Al3 Ni1 (space group Cmmm, orthorhombic)
functional: PBEsol
DOS within ~0.4 eV of EF: 0.427 states/eV per atom